DFT results

lead solute at the Σ7 CSL symmetric tilt boundary (321)[-111] in fcc gold, Au substitutional site, 2.6 Å off the boundary plane, 1 solute/0.95 nm²
functional: r2SCAN
remark: this method missed its lab check
E$_{seg}$ vs. substitutional solute in bulk Au (E$_{seg}$ < 0: segregation favored): -0.29 eV

HCl surface species on a NbSi$_2$(10-12) slab with silicon termination
functional: detailed balance with unit sticking on rev-vdW-DF2
remark: this method missed its lab check on binding energies
base-10 logarithm of the desorption rate constant in s⁻¹ at 200 °C: 11.8
base-10 logarithm of the desorption rate constant in s⁻¹ at 300 °C: 12.1
base-10 logarithm of the desorption rate constant in s⁻¹ at 400 °C: 12.3

amorphous Ga2O3, O atom (of a hydroxyl; neighbours Ga at 1.85 Å (which has 4 O), Ga at 1.94 Å (5 O); H at 1.008 Å; 1.01 Å from the defect) at interstitial H (charge +1; as a hydroxyl; nearest metals Ga at 2.2 Å, Ga at 2.3 Å, Ga at 2.6 Å, Ga at 2.9 Å and Ga at 2.9 Å)
functional: r2SCAN ΔSCF
remark: a learned potential made the glass; includes a lasting rearrangement of the glass; without the cell's charged background, about 0.2 eV higher per unit of positive charge
core-electron binding energy shift ΔCEBE of O 1s from the O mean in the defect-free film: 0.75 eV

Cs interstitial in hydrogenated amorphous silicon carbonitride (a-SiCN:H, 39 at.% H), in charge state +1, mean value across supercells
functional: PBEsol on r2SCAN geometries
remark: not checked against measurements; the glass is a bond-switching model
barrier to diffuse 10 Å from its lowest-energy site: 0.93 eV

SrZn5 in P6/mmm, r2SCAN structure
functional: HSE06 + Boltzmann transport with a constant mean free path
remark: the same calculation in r2SCAN missed its lab check
1/(e·abs(mean R$_H$)) at 295 K: 5.02 ×10²² cm⁻³
carrier Hall mobility normalised to a mean free path of 1 nm at 295 K: 1.01 cm2/V·s

Br-exchanged Si(111):H (one H per top Si atom) with 2.6 H per nm² converted to Br, lateral cell area of 1.15 nm²
functional: r2SCAN+rVV10
initial mean Bader charge of surface Si later bonded to 1 added Br: 0.67 e
⟨q$_{Bader}$⟩ after modification, surface Si coordinated by 1 added Br: 0.47 e
mean d(Si–Si) of intact back bonds, pre-modification, surface Si receiving 1 added Br: 2.346 Å
mean bond distance from surface Si carrying 1 added Br to its back-bonded Si neighbors, intact bonds, after modification: 2.345 Å

gas-phase dissociative electron attachment e⁻ + Ga(vinyl) → Ga + C2H3⁻
functional: ωB97M-V//ωB97X-D3(BJ)
remark: not checked against measurements
thermodynamic threshold (T = 0 K): 2.33 eV

gas-phase reaction SiF3(dmae) → SiF3 + dmae, dmae: 2-dimethylaminoethoxo
functional: r2SCAN-D4//PBE0-D3(BJ)
remark: not checked against measurements
bond dissociation enthalpy at 298 K: 491.6 kJ/mol